Compound	Space group	System	Method	Maximum local spin moment [μ_B]
SnNiC2O6	R-3, rhombohedral	-	PBE+U	1.810
ScVNb2O8	C222, orthorhombic	-	HSE06	1.808
LiAgFeO2	C2/c, monoclinic	-	r²SCAN	3.620
VBr2	P-3m1, trigonal	cell parameters taken from VI2	HSEsol	2.707